Simulation summary

DFT-r2SCAN predicts that a (11-20) slab of Co2PtNiCu4 (space group No. 156) (6.4 Å film) has a surface formation energy of 1.94 J m⁻².